Calculated properties

LAK on r2SCAN geometries gives In-doped wurtzite CdSe (P6₃mc) with In on 2.78% of the Cd sites (4.9×10²⁰ cm⁻³) (periodic dopant array, charge state q = 0, cell fixed to the undoped r2SCAN+rVV10 lattice, no SOC) (remark: the same calculation in HSE06 missed its lab check) a rigid-band optical mass m*_opt along c of the undoped crystal at matched electron density of 0.317 m0 and an optical effective mass normal to c of the undoped host at the same electron density in the rigid-band approximation of 0.349 m0.